Computed values

Ca3N2 in R-3c | HSE06 | computed minimum direct band gap: 1.835 eV [measured: Ca3N2 (α, anti-bixbyite, Ia-3): band gap 1.55 eV]